First-principles data

We ran r2SCAN meta-GGA on BaMgAu<sub>2</sub>Zn<sub>2</sub> (P-3m1) and found that its energy of formation is -0.55 eV/atom. We ran SevenNet-0 (machine-learned potential) on SrCa<sub>2</sub>Al (P4mm) and found that its energy of formation is -0.06 eV/atom. When RuNi<sub>2</sub>Cu (R3m) is calculated with DFT (PBEsol), the energy of formation is 0.15 eV/atom. We ran DFT (PBEsol) on BaTlAs (P3m1) and found that its energy of formation is -0.71 eV/atom. We ran WC on Ga<sub>2</sub>AlAsSe<sub>3</sub> (Cm) (remark: doubtful: it includes the strain energy of another functional's geometry) and found that its energy of formation is -0.55 eV/atom. When Ba2SrSb2 (P-3m1) is calculated with DFT (PBEsol), the energy of formation is -1.01 eV/atom. We ran DFT (PBEsol) on Cr2Al3 (P4132) and found that its energy of formation is -0.10 eV/atom. In the lab, Cr0.4Al0.6 (alloy) shows a formation enthalpy of -3.6 kcal/mol. When Zr<sub>6</sub>CO<sub>2</sub> (P-31m) is calculated with DFT-LDA (remark: doubtful: it includes the strain energy of another functional's geometry), the energy of formation is -1.60 eV/atom. When MgHf<sub>2</sub>Ir<sub>3</sub> (P4/mmm) is calculated with HSE06 hybrid DFT (remark: doubtful: it includes the strain energy of another functional's geometry), the energy of formation is -0.94 eV/atom. When SnGe<sub>2</sub>SSe<sub>2</sub> (P3m1) is calculated with HSE06 hybrid DFT (remark: doubtful: it includes the strain energy of another functional's geometry), the energy of formation is -0.23 eV/atom. We ran HSE06 hybrid DFT on Sn<sub>2</sub>PbMg<sub>2</sub>Se<sub>2</sub>Te<sub>3</sub> (Immm) and found that its energy of formation is -0.65 eV/atom. When Ti3HfCN3 (Amm2) is calculated with SevenNet-l3i5 (machine-learned potential), the energy of formation is -1.56 eV/atom. We ran DFT (PBEsol) on MgZn3S2Se2 (Pm) and found that its energy of formation is -0.85 eV/atom. When FeCoPt<sub>2</sub> (Cm) is calculated with HSE06 hybrid DFT (remark: doubtful: it includes the strain energy of another functional's geometry), the energy of formation is -0.39 eV/atom. When a free-standing 2D crystal of Nb<sub>4</sub>GeSe<sub>8</sub> (C2/m) (thickness 1 layer) is calculated with r2SCAN+rVV10, the energy of formation is -0.85 eV/atom. We ran DFT-LDA on a free-standing 2D crystal of Hf<sub>3</sub>Zr<sub>2</sub>S<sub>2</sub>Se<sub>8</sub> (Cm) (thickness 1 layer) (remark: doubtful: it includes the strain energy of another functional's geometry) and found that its energy of formation is -1.39 eV/atom. We ran rev-vdW-DF2 on Ge<sub>3</sub>SeS<sub>2</sub> (Ima2) and found that its energy of formation is -0.26 eV/atom. When Y<sub>2</sub>RuCo (Fm-3m) is calculated with DFT-LDA (remark: doubtful: it includes the strain energy of another functional's geometry), the energy of formation is -0.21 eV/atom. We ran DFT-LDA on CdHg<sub>3</sub>ZnTe<sub>5</sub> (R3m) (remark: doubtful: it includes the strain energy of another functional's geometry) and found that its energy of formation is -0.22 eV/atom. We ran r2SCAN+D3(BJ) on NpSeO<sub>5</sub> (P2<sub>1</sub>/m) and found that its energy of formation is -2.04 eV/atom. When Cu10Zn8InSn (I4/mmm) is calculated with HSE06 hybrid DFT, the energy of formation is -0.07 eV/atom. When Ta<sub>2</sub>NbIn<sub>2</sub>Se<sub>6</sub> (R32) is calculated with r2SCAN meta-GGA, the energy of formation is -0.82 eV/atom. When Hf<sub>5</sub>TaC<sub>6</sub> (C2/m) is calculated with PET-OMAD-S (machine-learned potential), the energy of formation is -1.00 eV/atom. When KNa<sub>2</sub>YBr<sub>6</sub> (R3) is calculated with SCAN (remark: doubtful: it includes the strain energy of another functional's geometry), the energy of formation is -2.09 eV/atom.